Computed values

Task: estimate the r2SCAN+rVV10 result for wurtzite ZnO with 4.17% Ca on the cation sublattice (stress-free, one quasi-random Zn46Ca2O48 cell).
Answer: Bader charge of Zn (average) 1.29 e, Bader charge of Ca (average) 1.53 e and Bader charge of O (average) -1.30 e

Q: What does scalar-relativistic r2SCAN give for an isolated pair of neutral Zn atoms (lowest electronic state found, the interaction energy over the bare nuclei's repulsion) (remark: not checked against measurements)?
A: The screening function φ(0.6 Å) is 0.0358, the screening function φ(0.7 Å) is 0.0246, the screening function φ(0.8 Å) is 0.0167, the screening function φ(0.9 Å) is 0.0115, the screening function φ(1 Å) is 0.00783 and the screening function φ(1.1 Å) is 0.00530.

Task: estimate the B2GP-PLYP-D3(BJ)//ωB97X-D3(BJ) result for the gas-phase dissociative electron attachment e⁻ + ZrCp(NH2) → Zr(NH2)⁻ + Cp (remark: not checked against measurements; spin-contaminated).
Answer: thermochemical threshold at 0 K 4.30 eV

Task: estimate the r2SCAN + a wind-force scattering model result for the jump of one solute Mg atom into a neighboring Ag vacancy in Ag (space group Fm-3m) (2.9 Å jump with fractional vector 0, 0.5, 0.5) (remark: this method missed its lab check).
Answer: K (= Z*_w·ρ, j ∥ jump direction, negative along the electron flow) -56 μΩ-cm

Task: estimate the rev-vdW-DF2 result for an adatom of S on the S face on free-standing monolayer WSSe (Janus 2H) (remark: not checked against measurements).
Answer: binding energy of the free neutral atom to the sheet (positive if bound) 1.97 eV

Task: estimate the HSE06 result for interstitial W in diamond cubic Si (space group Fd-3m) (charge +1, spin 1/2, about C3v symmetry, nucleus: Si with 4 Si at 2.35 to 2.36 Å, 6.09 Å from the atom with the most spin, mean of 6 alike) (remark: sensitive to the k-mesh; the isotropic part lacks core polarization).
Answer: isotropic ²⁹Si hyperfine parameter A_iso -4.38 MHz and axial spin-dipolar term b of the ²⁹Si A-tensor (A∥ = a_iso + 2b) -0.56 MHz

Task: estimate the a collision-limit estimate on ωB97M-V//PBE0-D3(BJ) result for the gas-phase reaction Si(NH2)(OMe)3 → Si(NH2)(OMe)2 + OMe (remark: not checked against measurements).
Answer: maximum possible log10 k∞ at 200 °C, k∞ in s⁻¹ -37.6, maximum possible log10 k∞ at 300 °C, k∞ in s⁻¹ -27.7 and maximum possible log10 k∞ at 400 °C, k∞ in s⁻¹ -20.7

Task: estimate the RPBE + a wind-force scattering model result for the hop of a host Si atom into an adjacent Si vacancy in Rh2Si (space group Pnma) (3.46 Å jump with fractional vector -0.5, 0, -0.29) (remark: the same calculation in r2SCAN missed its lab check; its sign is often wrong in transition metals).
Answer: K (= Z*_w·ρ, j ∥ jump direction, negative along the electron flow) 148 μΩ-cm

Q: What does scalar-relativistic r2SCAN give for a two-atom system of uncharged F and Pb in free space (lowest electronic state found, the interaction energy over the bare nuclei's repulsion) (remark: not checked against measurements)?
A: The screening function φ(0.6 Å) is 0.0364, the screening function φ(0.7 Å) is 0.0248 and the screening function φ(0.8 Å) is 0.0172.

Q: What does transition-state theory on optB88-vdW//r2SCAN+rVV10 give for aniline adsorbed on Cu(110) (clean surface) (1.08 nm² cell) (remark: not checked against measurements)?
A: The Arrhenius E_a for molecular desorption at 250 °C is 1.15 eV, the log10 of the molecular desorption rate constant in s⁻¹ at 150 °C is 4.2, the log10 of the molecular desorption rate constant in s⁻¹ at 250 °C is 6.9, the log10 of the molecular desorption rate constant in s⁻¹ at 350 °C is 8.7 and the log10 of the molecular desorption rate constant in s⁻¹ at 450 °C is 9.9.

Task: estimate the r²SCAN result for an O atom (neighbours In at 2.07 Å (which has 5 O), In at 2.08 Å (6 O), In at 2.09 Å (5 O)) in glassy In2O3 (defect-free, quenched sample 2) (remark: not checked against measurements; a learned potential made the glass).
Answer: initial-state O 1s core-level binding energy shift relative to the O average in the defect-free film -0.60 eV

Task: estimate the ωB97X-D3(BJ) result for the gas-phase addition CrO2Cl2 + HCl → CrO(OH)Cl3.
Answer: ΔS_rxn at 298 K and 1 bar -133.5 J/(mol K) and zero-point energy correction to the reaction enthalpy 12.7 kJ mol⁻¹